When B2 ZnTi (110) (Pm$\bar{3}$m, No. 221) (4.4 Å slab) is calculated with optB88-vdW, the work function Φ is 4.41 eV.
When a sheet of SnGeH (with F for the outermost H) is calculated with DFT (PBE), the work function Φ is 7.31 eV.
When SiAl$_{2}$ (10$\bar{1}$0) (P$\bar{3}$m1, No. 164) (7.4 Å slab) is calculated with DFT (PBE), the work function Φ is 4.14 eV.
We ran r2SCAN meta-GGA on the (100) surface of Pd2GeSi (P21) (14.8 Å film) and found that its work function Φ is 4.64 eV.
When CoIrSi$_{2}$ (001) (P2$_{1}$, No. 4) (18.5 Å slab) is calculated with DFT-LDA, the work function Φ is 4.79 eV.
We ran DFT (PBEsol) on CuAl (11$\bar{2}$0) (P$\bar{6}$m2, No. 187) (13.8 Å slab) and found that its work function Φ is 4.16 eV.
When a (10$\bar{1}$0) surface slab of BiRh (thickness of about 7 Å, with substitution of the outermost Bi by Mg) is calculated with RPBE, the work function Φ is 3.32 eV.
When S-site Cl (ClS) in a sheet of TaS$_{2}$ (substitution level 1/24) is calculated with DFT (PBEsol), the work function Φ is 5.23 eV.
When PdHfSi (010) (Pnma, No. 62) (5.8 Å slab) is calculated with DFT (PBEsol), the work function Φ is 4.43 eV.
When AlV$_{2}$C MAX phase (11$\bar{2}$0) (P6$_{3}$/mmc, No. 194) (5.8 Å slab) is calculated with SCAN, the work function Φ is 3.99 eV.
We ran r2SCAN meta-GGA on the (10-10) surface of PdNi2 (P-3m1) (4.6 Å film) and found that its work function Φ is 4.69 eV.
When ε-Ti$_{2}$N (001) (P4$_{2}$/mnm, No. 136) (4.5 Å slab) is calculated with DFT (PBE), the work function Φ is 3.22 eV.